Simulation summary

Task: estimate the hybrid DFT (HSE06) result for the (001) surface of Nb2VC2 (space group C2/m) (16.5 Å film) (remark: doubtful: it includes the strain energy of another functional's geometry).
Answer: γ_surf 2.80 J/m^2

Q: What does PBEsol+D3 give for SnTe₃ (100) (space group P4/nmm) (film thickness 11.0 Å) (remark: doubtful: it includes the strain energy of another functional's geometry)?
A: The γ_surf is 0.59 J/m^2.

Task: estimate the DFT (PBEsol) result for the (100) surface of Ta6WMo (space group I4/mmm) (11.4 Å film).
Answer: γ_surf 2.78 J/m^2

Task: estimate the MACE-MPA-0 (machine-learned potential) result for AlY (110) (space group Pm3̄m) (film thickness 5.0 Å).
Answer: γ_surf 1.05 J/m^2

Task: estimate the DFT (r2SCAN) result for the (11-20) surface of BeZn3Se4 (space group R3m) (9.7 Å film).
Answer: γ_surf 0.39 J/m^2

Task: estimate the TM result for CrIr (112̄0) (space group P6̄m2) (film thickness 9.3 Å).
Answer: γ_surf 3.64 J/m^2

Task: estimate the DFT (PBEsol) result for As₃Ga₅PSb (112̄0) (space group R3m) (film thickness 6.1 Å).
Answer: γ_surf 0.68 J/m^2

Task: estimate the hybrid DFT (HSE06) result for IrPd₅ (112̄0) (space group P6̄m2) (film thickness 4.1 Å) (remark: doubtful: it includes the strain energy of another functional's geometry).
Answer: γ_surf 1.63 J/m^2

Q: What does DFT (PBEsol) give for FeSiTi (010) (space group Pnma) (film thickness 7.7 Å)?
A: The γ_surf is 2.92 J/m^2.

Task: estimate the r²SCAN+D3(BJ)-ATM+SOC result for the (110) surface of CuAlGe (space group F-43m) (4.1 Å film).
Answer: γ_surf 1.18 J/m^2

Task: estimate the MACE-MPA-0 (machine-learned potential) result for AuLa₂Mg₄Ni (110) (space group Amm2) (film thickness 9.7 Å).
Answer: γ_surf 1.00 J/m^2

Task: estimate the PET-OMAD-S (machine-learned potential) result for AsIn₂Sb (110) (space group I4̄2d) (film thickness 8.9 Å).
Answer: γ_surf 0.46 J/m^2

Q: What does optPBE-vdW give for the (110) surface of SrCa3Zn2 (space group P4mm) (5.3 Å film) (remark: doubtful: it includes the strain energy of another functional's geometry)?
A: The γ_surf is 0.57 J/m^2.

Task: estimate the hybrid DFT (HSE06) result for the (010) surface of La2ZnSi (space group P21/m) (4.1 Å film) (remark: doubtful: it includes the strain energy of another functional's geometry).
Answer: γ_surf 0.90 J/m^2

Q: What does hybrid DFT (HSE06) give for Ge₄S₄SnTe (112̄0) (space group R3m) (film thickness 7.8 Å) (remark: doubtful: it includes the strain energy of another functional's geometry)?
A: The γ_surf is 0.00 J/m^2.

Q: What does DFT (r2SCAN) give for Ba₂InPPb (010) (space group P2₁/m) (film thickness 7.1 Å)?
A: The γ_surf is 0.65 J/m^2.

Task: estimate the r²SCAN+D3(BJ)-ATM+SOC result for HgMgSe₂ (100) (space group Pna2₁) (film thickness 3.7 Å) (remark: doubtful: it includes the strain energy of another functional's geometry).
Answer: γ_surf 0.35 J/m^2

Task: estimate the r²SCAN+SOC result for AlHfRh (010) (space group Pnma) (film thickness 8.5 Å) (remark: doubtful: it includes the strain energy of another functional's geometry).
Answer: γ_surf 2.01 J/m^2

Task: estimate the hybrid DFT (HSE06) result for Li₂Se₄SnSr (100) (space group I4̄2m) (film thickness 7.0 Å).
Answer: γ_surf 0.28 J/m^2

Q: What does DFT (r2SCAN) give for the (110) surface of BaYIn2 (space group P4/mmm) (8.3 Å film)?
A: The γ_surf is 0.62 J/m^2.

Task: estimate the r²SCAN+SOC result for AuIr₂Si₂ (101) (space group I4/mmm) (film thickness 10.4 Å) (remark: doubtful: it includes the strain energy of another functional's geometry).
Answer: γ_surf 2.09 J/m^2

Task: estimate the DFT (r2SCAN) result for the (001) surface of CrAl2 (space group I41/amd) (5.8 Å film).
Answer: γ_surf 1.53 J/m^2

Q: What does MS-B86bl give for HfMoN (101) (space group P4/nmm) (film thickness 8.8 Å) (remark: doubtful: it includes the strain energy of another functional's geometry)?
A: The γ_surf is 3.25 J/m^2.

Task: estimate the DFT (PBEsol) result for GaInSSe (100) (space group P2/m) (film thickness 14.2 Å).
Answer: γ_surf 0.68 J/m^2